Task: estimate the MS1 result for hexagonal SrPdO3 [P63mc, No. 186].
Answer: mean electron mass 1.95 electron masses

Q: What does TPSS give for Ba4Te3O [Pm-3m]?
A: The mean electron mass is 0.38 electron masses.